First-principles data

* interstitial H near the interface of SiO2 on Si(001) under 1.5% biaxial compression, within amorphous SiO2, 0.5 Å off interface 1, attached to 1 Si in charge state q = +1, to 1 Si in charge state q = -1: HISS (remark: one site in one model; shallow levels aren't counted) stable charge state throughout the Si band gap 1 e